Calculated properties

According to DFT-PBEsol, LaMnGe (P4/nmm) (+2% uniaxial strain along [001], other dimensions held) has a mean nearest-neighbor separation of 2.665 Å, a minimum first-shell distance around Mn of 2.473 Å and a longest Mn–neighbour distance in the first coordination sphere of 2.473 Å.
At the DFT (LDA) level, C5H7N11O6 (P-1) (at 3 GPa) shows a calculated energy gap of 1.45 eV.
According to DFT (r2SCAN), tetragonal IrMo$_4$Ni$_2$Rh (P4/mmm, tetragonal) has a bulk elastic modulus of 282 GPa.
At the HSE06+D3 level, triclinic C$_8$H$_{12}$S$_4$ (P$\bar{1}$, triclinic) (at 1.5 GPa) shows an a-axis lattice constant of 6.363 Å, a cell length b of 6.391 Å, a lattice parameter c of 6.840 Å, a ρ of 1.616 g/cm³, a mean nearest-neighbor separation of 1.247 Å and a minimum first-shell distance around C of 1.089 Å.
According to hybrid DFT (HSE06), trigonal IrO$_6$Ru$_2$ (P$\bar{3}$m1, trigonal) (+1.6% biaxial strain in the (0001) plane) has an electronic DOS in a window of about ±0.2 eV centered on the Fermi energy of 0.224 states/eV per atom.
At the DFT-PBEsol level, cubic In$_2$Lu$_6$O (Fm$\bar{3}$m, cubic) (-1% biaxial strain in the (001) plane) shows an electronic DOS in a window of about ±0.2 eV centered on the Fermi energy of 0.838 states/eV per atom, a strain energy of 2.115 meV per atom and an average of the two in-plane principal stresses (tension taken as positive) of -1.518 GPa.
At the WC level, tetragonal CuGaSiTe$_4$ (I$\bar{4}$, tetragonal) shows a hole eff. mass (directional harmonic avg.) of 0.247 m0.
At the BEEF-vdW level, tetragonal Cr$_3$Ni$_2$ (P4/mmm, tetragonal) (remark: doubtful) shows a magnetic moment per atom of 1.09 μ_B/atom.
At the hybrid DFT (HSE06) level, tetragonal Au$_4$LaPb$_3$ (P4/mmm, tetragonal) shows a calculated energy gap of 0.00 eV.
According to hybrid DFT (HSE06), trigonal CoIn$_3$Ir$_2$ (P$\bar{3}$m1, trigonal) (on the lattice of CoNi2In3) has a magnetic moment per atom of 0.26 μ_B/atom.
At the DFT-PBEsol level, triclinic Al$_5$As$_5$ScSe (P1, triclinic) shows a formation energy from the elements of -0.47 eV atom⁻¹.
At the DFT-PBEsol level, tetragonal AlBLi$_2$Se$_4$ (I$\bar{4}$, tetragonal) shows a formation energy from the elements of -0.79 eV atom⁻¹.
At the PET-OMAD-S (machine-learned potential) level, rhombohedral Hg$_3$S$_4$Zn (R3m, rhombohedral) shows a G$_H$ of 17.42 GPa, a modulus of elasticity (Hill average) of 47.73 GPa, a c$_{11}$ of 85.33 GPa, a c$_{12}$ of 45.61 GPa, a c$_{13}$ of 45.91 GPa and a c$_{33}$ of 107.5 GPa.
At the DFT-PBEsol level, tetragonal AlMg$_2$NaTe$_4$ (I$\bar{4}$2m, tetragonal) shows a Debye characteristic temperature from elastic data of 158.1 K.
At the DFT-PBEsol level, orthorhombic CoNiRu$_2$Si$_4$ (Cmmm, orthorhombic) shows a calculated energy gap of 0.00 eV.
At the MACE-MPA-0 (machine-learned potential) level, trigonal Cu$_2$MgO$_6$Zn$_3$ (P31m, trigonal) shows a cell volume per atom of 12.2 Å³ per atom.